DFT results

We ran r²SCAN+rVV10 on the (0001) facet of ZrF2 (zirconium(II) fluoride) (P6_3/mmc) and found that its surface energy per unit area is 0.17 J m-2.

When Bi4CoLa2 (P-4m2) (double counting: fixed, kelvin: 600) is calculated with PBEsol+DMFT at 600 K with a fixed double counting, paramagnetic, the band gap of the paramagnetic state from DMFT is 0.0 eV, the mass renormalisation factor within DMFT is 2.20, the electronic specific heat coefficient γ per formula unit from dynamical mean-field theory is 53.9 mJ/(mol K²), the largest dynamically screened local magnetic moment along a single axis in the paramagnetic phase (DMFT) is 1.10 μ_B and the largest equal-time local moment along one axis in DMFT is 1.66 μ_B.

We ran r²SCAN+rVV10 on Ag2InAlTe4 (I-4) and found that its volume is 31.8 A^3/atom.

When C4TaTc4Zr3 (Pma2) is calculated with PBEsol, the density ρ is 9.57 g/cm3, the decomposition energy ΔE_d (compound minus competing phases) is 63 meV atom⁻¹ and the density of states at the Fermi energy is 0.43 per eV per atom.

We ran r²SCAN on Gd3Ni2Pb (Pnma) and found that its formation energy is -0.45 eV/atom.

Measurements on FeF3 (hexagonal) find a density of 3.52 g/cm³. We ran r²SCAN+U on FeF3 (C2) and found that its density ρ is 3.52 g/cm3 and its decomposition energy ΔE_d (compound minus competing phases) is 71 meV atom⁻¹.

We ran r²SCAN on the (111) surface of Fe3IrO6 (Ia-3) and found that its surface energy per unit area is 1.18 J m-2.

When In4Pt (Im-3m) is calculated with r²SCAN, the density ρ is 8.60 g/cm3, the cohesive energy E_c is 3.24 eV/atom and the density of states at the Fermi energy is 0.479 per eV per atom.

We ran r²SCAN+U on Fe2In3MnO9 (Cmcm) and found that its highest magnetic moment on any atom is 3.85 μ_B, its magnetic polarization J is 0.26 T and its energy change from FM to the most stable non-FM ordering is -177 meV per magnetic atom.

When In3MoO6 (Ia-3) is calculated with r²SCAN, the volume is 12.9 A^3/atom.

We ran r²SCAN on GeTi7 (Pma2) and found that its formation energy is -0.21 eV/atom.

We ran r²SCAN+U on IrNi2O5 (C2/m) and found that its volume is 11.2 A^3/atom.

When distorted infinite-layer CaFeO2 (start: r²SCAN) is calculated with spin-polarised G0W0@r²SCAN (with r²SCAN+U's spin-orbit coupling added), the E_g (r²SCAN+G₀W₀+SOC) is 2.17 eV, the energy separation between spin-up and spin-down conduction band minima from single-shot GW on r2SCAN with SOC is 0.00 eV and the r2SCAN+G0W0+SOC separation between the conduction band edge and the lowest unoccupied d state is 0.00 eV.

We ran r²SCAN on Ba2CuGe4Mn3 (P4/nmm) and found that its volume is 21.5 A^3/atom.

We ran r²SCAN+rVV10 on H2Si3CO5 (Cm) and found that its formation energy is -2.13 eV/atom.

We ran r²SCAN on BMnW (Fmmm) and found that its density ρ is 12.15 g/cm3, its decomposition energy ΔE_d (compound minus competing phases) is 139 meV atom⁻¹, its cohesive energy E_c is 6.02 eV/atom and its density of states at the Fermi energy is 0.50 per eV per atom.